Crystal & Case & Functional & Remark & ¹⁷O NMR quadrupolar coupling parameter C_Q [MHz] \\
\hline
amorphous phase of In-Ga-Zn-O with 4:1:1 cation stoichiometry & O atom (bonded to 2 In and 1 Ga; 3.18 Å from the defect) at an O vacancy (charge +2; the missing O was bonded to 3 In and 1 Ga; nearest metals In at 2.2 Å, In at 2.3 Å, In at 2.4 Å, Ga at 2.4 Å and In at 3.1 Å) & HSE06 on r2SCAN geometries & such values missed their lab check; a learned potential made the glass & 5.42 \\
amorphous InGaZnO4 of low density (5.24 g/cm³) & O atom (bonded to 2 In and 2 Zn; 3.84 Å from the defect) at interstitial H (charge +1; as a hydroxyl; nearest metals In at 2.6 Å, In at 2.6 Å, In at 2.9 Å, Ga at 3.1 Å and In at 3.1 Å) & LAK on r2SCAN geometries & such values missed their lab check; a learned potential made the glass; the sign means little, as η is near 1 & 1.46 \\